[DFT (r2SCAN)] PtSi2Ti (space group Pmn21), (001) biaxial strain, ε∥ = +1.5%, ε⊥ = 0: electronic DOS in a window of about ±0.2 eV centered on the Fermi energy = 0.412 states/eV per atom
[PBEsol+D3(BJ)] CGe3Si3Sn (space group Pmm2), ε_biax = -1.2% in the (001) plane: electronic DOS in a window of about ±0.2 eV centered on the Fermi energy = 0.123 states/eV per atom